DFT results

Q: What does DFT-r2SCAN give for Hf3Cu2Al3 intermetallic (Cmcm, #63)?
A: The 400–700 nm absorption cross section per volume of a sphere in water in the small-particle limit is 20 μm²/μm³ and the 700–1350 nm absorption cross section per volume of a sphere in water in the small-particle limit is 6.0 μm²/μm³.

Task: estimate the DFT-r2SCAN result for LiSr2RuN4 (lithium strontium ruthenium nitride) (P21/m, #11).
Answer: number of electrons in occupied 4d states per Ru atom 5.6, Ru 4d-band center vs. VBM (occupied states) -6.11 eV, number of electrons in occupied 2p states per N atom 4.3 and N 2p-band center vs. VBM (occupied states) -3.58 eV

Q: What does DFT-r2SCAN give for SrAcPt2 intermetallic (Amm2, #38)?
A: The interband contribution to ε_2 at 3 eV is 14 and the interband contribution to ε_2 at 5 eV is 6.3.

Task: estimate the DFT-r2SCAN result for PdAgZn14 (P4/mmm).
Answer: bulk modulus K 101 GPa

Q: What does DFT-r2SCAN give for Ti3Ru2Pt intermetallic (P4/mmm, #123) (remark: metallic, and in good metals electrons carry most of the heat)?
A: The Pugh ratio (K/G) is 2.78, the longitudinal wave velocity is 5.69 km/s, the shear sound velocity is 2.81 km/s, the average sound speed v_avg is 3.15 km/s, the Debye temperature is 382 K and the theoretical minimum κ_L is 1.0 W m-1 K-1.

Q: What does DFT-HSE06 give for LiTlMnI4 (lithium thallium manganese iodide) (I-4, #82)?
A: The theoretical E_g^dir is 3.81 eV and the theoretical band gap with SOC is 3.30 eV.

Q: What does DFT-r2SCAN give for V12NiPt3 intermetallic (Pmmm, #47)?
A: The largest local spin moment inside an integration sphere is 0.66 μ_B.

Q: What does r²SCAN+rVV10 give for Cs2AuO2 (cesium gold oxide) (I4/mmm, #139)?
A: The hull distance is 26 meV per atom, the E_coh is 3.28 eV per atom, the density is 6.16 g cm⁻³ and the energy of formation including the spin-orbit interaction is -1.079 eV per atom.

Q: What does DFT-HSE06 give for Sc3NSe (Cmcm, #63)?
A: The theoretical energy gap is 0.00 eV.

Q: What does DFT-r2SCAN give for K2Ca2IrO6 (potassium calcium iridium oxide) (C2/m, #12)?
A: The m_h* along a is 4.8 mₑ and the hole mass along the b-axis is 43 mₑ.

Q: What does DFT-r2SCAN give for ScTiBe2Si2 (scandium titanium beryllium silicide) (P-3m1, #164)?
A: The d_NN(Be–Si) is 2.14 Å, the d_NN(Ti–Be) is 2.65 Å and the d_NN(Sc–Si) is 2.81 Å.

Q: What does DFT-r2SCAN give for Ba3YNb2O9 (barium yttrium niobium oxide) (P-3m1, #164)?
A: The number of electrons in occupied 5p states per Ba atom is 5.9, the Ba 5p-band center vs. E_F (occupied states) is -14.10 eV, the number of electrons in occupied 4d states per Y atom is 1.3, the Y 4d-band center vs. E_F (occupied states) is -5.60 eV, the number of electrons in occupied 4d states per Nb atom is 2.7 and the Nb 4d-band center vs. E_F (occupied states) is -6.14 eV.